Within RPBE, a vacancy on the hcp Ru(11$\bar{2}$0) surface (ideal cut) (remark: not checked against measurements; uses lower magnetic states in which it wasn't relaxed; this ideal face wouldn't be stable in equilibrium) is found to have an energy of formation relative to the bulk of 0.24 eV.

Within r2SCAN, N occupying the oxygen site in a-InGaZnO$_4$ (at an O site originally bonded to Ga at 1.86 Å, In at 2.17 Å, Zn at 2.18 Å, Zn at 2.19 Å, Fermi level at the conduction band minimum, against ½N2 and ½O2) (remark: a learned potential made the glass; not checked against measurements, and a related check on crystals missed; a single hole may be bound too weakly; one site in one model) is found to have a formation energy of the defect in the 0 charge state of 4.39 eV.